Within r2SCAN+SOC, a (110)-oriented surface of Ti3Ru in Fm-3m (film thickness 4.4 Å) is found to have a WF of 4.06 eV.
A (11-20)-oriented surface of Zr3C in R-3m (film thickness 6.5 Å) was studied in DFT (PBEsol), where its WF equals 3.19 eV.
Within HSEsol+SOC, a (100) film of CaAu2GaAl (about 8 Å thick, with Mg for the outermost Al) is found to have a WF of 3.66 eV.
A (100)-cut slab of RuCoNiAl (approximately 7 Å thick, with Ti on the outermost Al sites) was studied in DFT (PBEsol), where its WF equals 4.59 eV.